{"compound": "adsorbate-free Ru(0001)", "system": "adsorbed product of the step WCl5 → WCl4* + Cl*, areal coverage of 0.99 per square nanometer", "method": "r²SCAN on r²SCAN+rVV10 geometries", "remark": "the product may have lower forms", "electron work function (EWF) with adsorbate [eV]": 5.09}